Calculated properties

At the r2SCAN+U level, EuPuF6 in R-3m shows a mean Bader charge (Eu) of 2.12 e, a mean Bader charge (Pu) of 2.57 e and a mean Bader charge (F) of -0.78 e.

According to r2SCAN meta-GGA, tetragonal InAgCa6 in No. 139 has a mean Bader charge (Ca) of 0.69 e, a mean Bader charge (Ag) of -1.85 e and a mean Bader charge (In) of -2.27 e.

According to r2SCAN+rVV10, triclinic C14H10ClN3S in No. 2 has a mean Bader charge (C) of 0.14 e, a mean Bader charge (H) of 0.12 e, a mean Bader charge (N) of -0.97 e, a mean Bader charge (S) of -0.02 e and a mean Bader charge (Cl) of -0.24 e.

At the r2SCAN meta-GGA level, CaPt2B2C in I4/mmm shows a mean Bader charge (Ca) of 1.49 e, a mean Bader charge (Pt) of -0.57 e, a mean Bader charge (B) of 1.04 e and a mean Bader charge (C) of -2.43 e.

At the r2SCAN meta-GGA level, Ta3Nb2W in Imma shows a mean Bader charge (Ta) of 0.20 e, a mean Bader charge (Nb) of 0.16 e and a mean Bader charge (W) of -0.91 e.

According to r2SCAN meta-GGA, tetragonal InPt2La5 in No. 140 has a mean Bader charge (La) of 1.17 e, a mean Bader charge (Pt) of -1.98 e and a mean Bader charge (In) of -1.89 e.

According to r2SCAN meta-GGA, Sc5Al3C4 in P4/mbm has a mean Bader charge (Sc) of 1.64 e, a mean Bader charge (Al) of 0.73 e and a mean Bader charge (C) of -2.59 e.

At the r2SCAN meta-GGA level, monoclinic Cu3SrBa2F14 in No. 15 shows a mean Bader charge (Ba) of 1.77 e, a mean Bader charge (Sr) of 1.73 e, a mean Bader charge (Cu) of 1.65 e and a mean Bader charge (F) of -0.73 e.

At the r2SCAN meta-GGA level, tetragonal RuHf10Sb5 in No. 97 shows a mean Bader charge (Hf) of 1.04 e, a mean Bader charge (Ru) of -2.09 e and a mean Bader charge (Sb) of -1.65 e.

According to r2SCAN+rVV10, monoclinic Tl3K2CsI6 in No. 12 has a mean Bader charge (Cs) of 0.79 e, a mean Bader charge (K) of 0.83 e, a mean Bader charge (Tl) of 0.60 e and a mean Bader charge (I) of -0.71 e.

At the r2SCAN meta-GGA level, EuSi2 in I41/amd shows a mean Bader charge (Eu) of 1.28 e and a mean Bader charge (Si) of -0.64 e.

At the r2SCAN+U level, tetragonal PuCa2NaF8 in No. 139 shows a mean Bader charge (Na) of 0.91 e, a mean Bader charge (Ca) of 1.70 e, a mean Bader charge (Pu) of 2.33 e and a mean Bader charge (F) of -0.83 e.